Simulation summary

formula & space group & functional & result \\
\hline
CuMo$_{3}$WTa & R3m & LDA & N(E) within ~0.2 eV of E$_{F}$ 0.709 states/eV per atom \\
ZnMgSiO$_{4}$ & I2$_{1}$2$_{1}$2$_{1}$ & PBE & calculated E$_{gap}$ 3.55 eV \\